Calculated properties

At the r2SCAN+rVV10 shifted to the HSE06 gap level, C4H2CsN3O4 (P21/c) shows a principal index of refraction at λ = 589 nm with vibration direction 40° from c of 1.49, a refractive index along the b axis at 589 nm of 1.82 and a n (λ = 589 nm, E at 45° to a) of 1.86. At the r²SCAN level, Sn₄Au₂Pt (#12) shows a bare intraband plasma frequency ħω_p of 5.90 eV, a minimum unscreened ħω_p over polarizations of 4.40 eV, an energy of the lowest plasmon mode of 13.95 eV, a Q_LSP (−ε′/ε″) at 633 nm of 0.42, a percentage of solar radiation absorbed by an opaque slab of 30 % and a visible light transmittance of a 10 nm film of 17 %. According to r2SCAN+rVV10, BeAg₄Cl₆ (#9) has a shortest Be–Cl distance of 2.00 Å and a shortest Ag–Cl distance of 2.50 Å. At the r2SCAN+rVV10 shifted to the HSE06 gap level, CeNaCsS₃ (#11) shows a theoretical absorption edge offset above E_g of 0.24 eV, a direct absorption onset at α = 10 μm⁻¹ of 2.63 eV, an optical absorption coefficient for vertical transitions at a wavelength of 589 nm of 0.00 per μm and an ideal solar conversion efficiency of a 0.5 micron thick PV cell without phonon-assisted absorption of 11.4 %. According to r²SCAN, HfBa₃F₁₀ (#63) has a modulus of rigidity of 27.0 GPa, a tensile modulus of 71.2 GPa, a transverse contraction ratio of 0.32, a ρ_calc of 5.84 g/cm³, an inverse volume compressibility of 65.1 GPa and a universal anisotropy index A^U of 0.04. At the r2SCAN+U level, WNiLaNaO₆ (#11) shows a density of states effective mass for electrons of 11 mₑ, a N_C (300 K) of 8.8e+20 cm⁻³, a CB1–CB2 separation within the CBM spin channel of 0.00 eV, a valence-band hole effective mass of 4.8 mₑ, a m*_DOS,h of 7.0 mₑ and a N_v at 300 K of 4.6e+20 cm⁻³. At the r2SCAN+rVV10 shifted to the HSE06 gap level, C₁₂H₉AuCl₃N₃ (#2) shows a n (λ = 589 nm, E at 47° to a) of 1.83, a real part of the refractive index at 589 nm with the electric field 23° off the b axis of 2.08 and a refractive index at 589 nm for light polarized in a second direction, also 47° from a of 2.18. At the r2SCAN+rVV10 level, BiUSb (#129) shows an electron occupation of the 6d subshell per uranium atom of 2.6, an electron occupation of the 5f subshell per uranium atom of 3.0, a band center ε_5f − E_F of occupied U states of -0.69 eV, an electron occupation of the 6s subshell per bismuth atom of 1.7, a band center ε_6s − E_F of occupied Bi states of -10.97 eV and an electron occupation of the 6p subshell per bismuth atom of 3.1. At the HSE06 level, InSnSb (R3m) shows a theoretical band gap in the presence of spin-orbit coupling of 0.00 eV. At the r²SCAN level, Re₄ThSi₂ (#58) shows an elastic modulus c44 of 149 GPa, an elastic modulus c55 of 141 GPa and an elastic modulus c66 of 149 GPa. According to r²SCAN, PuMg₄N₅ (#87) has an electron effective mass m* of 2.80 mₑ. According to r2SCAN+U shifted to the HSE06 gap, MnTlP₃O₉ (#62) has a direct absorption onset at α = 1 μm⁻¹ of 5.34 eV, a theoretical absorption edge offset above E_g of 0.09 eV, a direct absorption onset at α = 10 μm⁻¹ of 6.90 eV, an optical absorption coefficient for vertical transitions at a wavelength of 589 nm of 0.00 per μm and an ideal solar conversion efficiency of a 0.5 micron thick PV cell without phonon-assisted absorption of 0.0 %.